DFT results

α-Al2O3 [R-3c], Zn on Al's site next to interstitial H, charge -1, spin 1/2, about C3 symmetry, nucleus: H with 1 Zn at 1.77 Å and 1 Al at 1.95 Å, part of the defect and with the most spin by PBEsol on HSE06 geometries (remark: this charge is never the stable one) → isotropic ¹H hyperfine coupling a 1202 MHz, axial ¹H hyperfine coupling b (A∥ = a + 2b) 6.10 MHz, net spin on the atom (in its Voronoi cell) 0.575 electrons
amorphous phase of In-Ga-Zn-O with 1:3:6 cation stoichiometry, Zn atom (bonded to 4 O; 3.42 Å from the defect) at interstitial H (charge -1; as a hydroxyl; nearest metals Zn at 2.5 Å, Ga at 2.5 Å, Zn at 2.5 Å, Ga at 2.7 Å and Zn at 3.0 Å) by HSE06 on r2SCAN geometries (remark: such values missed their lab check; a learned potential made the glass; metals trap two of the electrons, and in HSE06 such forms are almost never as stable as charge +1; includes a lasting rearrangement of the glass) → quadrupole coupling C_Q of ⁶⁷Zn 17.1 MHz
cubic diamond (C), tungsten on a lattice site (WC), charge -1, spin 1/2, about D2d symmetry, nucleus: C with 4 C at 1.53 to 1.55 Å, 4.38 Å from the atom with the most spin, mean of 4 alike by DD-PBE0 on HSE06 geometries → isotropic ¹³C hyperfine coupling a 3.70 MHz, axial ¹³C hyperfine coupling b (A∥ = a + 2b) 0.25 MHz, net spin on the atom (in its Voronoi cell) 0.001 electrons
pristine Ag(111), ordered monolayer of the thiol C11H24OS (R-SH → RS* + ½ H2, R = 11-hydroxyundecyl), grafting density 5.56 molecules/nm², 2 per simulation cell by rev-vdW-DF2 (remark: not checked against measurements) → work function of the uncoated surface 4.77 eV
Ta<sub>2</sub>Si [I4/mcm] by PBEsol + non-self-consistent spin-orbit coupling on rescaled r2SCAN geometries (remark: not checked against measurements) → bulk ballistic conductance per area at 300 K (along [010]) 0.257 ×10¹⁵ S/m²
single-layer GaSe-structured AlSe atop a polar single layer of α-In<sub>2</sub>Se<sub>3</sub>-structured Ga<sub>2</sub>Se<sub>3</sub>, polar layer's dipole facing GaSe-type AlSe, which lies on its fourfold side, 1×1 on 1×1 cells, polar layer strained by optB86b-vdW (remark: not checked against measurements) → electrostatic potential step (vacuum above minus below) 1.169 V
H/Si(110) (H-capped everywhere but the reacting site), band of the Ge-H stretch of GeH3 bonded to Ge (mixed with the Si-H stretch of SiH bonded to three Si; 2 modes per cell) at the reacting site after the step Ge2H6(g) → GeH3* + GeH3* (at two bonded surface atoms (bare Ge and bare Ge)), slab model with a cell area of 1.3 nm² by rev-vdW-DF2 (remark: the product may have lower forms) → mean length of the stretching bonds 1.536 Å
amorphous In-Ga oxide (In:Ga = 1:5), In atom (bonded to 5 O; 3.88 Å from the defect) at an O vacancy (charge +2; the missing O was bonded to 1 In and 2 Ga; nearest metals Ga at 1.9 Å, In at 2.2 Å, Ga at 2.3 Å, Ga at 3.2 Å and Ga at 3.3 Å) by HSE06 on r2SCAN geometries (remark: such values missed their lab check, which had only other elements; a learned potential made the glass; the sign means little, as η is near 1) → quadrupole coupling C_Q of ¹¹⁵In 211 MHz
gaseous Co(MeCp)(chd)⁻, doublet, anion of: (1,3-cyclohexadiene)(methylcyclopentadienyl)cobalt by ωB97X-D3(BJ) → shortest Co-C distance (center to ligand) 1.996 Å, longest Co-C distance (center to ligand) 2.261 Å, MeCp-Co-chd angle 175 degrees
bimolecular gas-phase O-transfer step from RhCl(PF₃)₂ + N₂O to RhOCl(PF₃)₂ + N₂ by ωB97M-V//ωB97X-D3(BJ) (remark: this method missed its lab check on activation energies; a lower saddle may exist; part of the path wasn't followed, so the barrier may be higher; a far lower saddle may exist) → transition-state enthalpy at 298 K (relative to the separated reactants, triplet path) 162.9 kJ/mol
wurtzite ZnO [P63mc], Cu on Zn's site next to S on O's site, charge 0, spin 1/2, about Cs symmetry, nucleus: O with 4 Zn at 1.97 to 1.98 Å, 5.4 Å from the atom with the most spin by DFT-HSE06 → isotropic ¹⁷O hyperfine coupling a -4.04 MHz, axial ¹⁷O hyperfine coupling b (A∥ = a + 2b) -1.16 MHz, net spin on the atom (in its Voronoi cell) 0.007 electrons, net s spin on the atom (in its PAW sphere) 0.001 electrons, net p spin on the atom (in its PAW sphere) 0.005 electrons
monoclinic HfO<sub>2</sub>, sulfur dopant on an oxygen site complexed with a sulfur dopant on an oxygen site (SO–SO), charge +1, spin 1/2, on the O site with 3 Hf at a mean 2.08 Å and the O site with 3 Hf at a mean 2.08 Å, about C1 symmetry, nucleus: Hf with 6 O at 2.04 to 2.26 Å and 1 S at 2.60 Å, 2.6 Å from the atom with the most spin by PBEsol on HSE06 geometries (remark: this charge is never the stable one; the isotropic part lacks core polarization) → isotropic ¹⁷⁷Hf hyperfine coupling a -5.05 MHz, axial ¹⁷⁷Hf hyperfine coupling b (A∥ = a + 2b) -0.23 MHz